Calculations on Na3NbOF6 (P212121) with DFT-r2SCAN yield a first-neighbor distance r(Nb–O) of 1.75 Å, a first-neighbor distance r(Nb–F) of 2.02 Å and a first-neighbor distance r(Na–F) of 2.23 Å.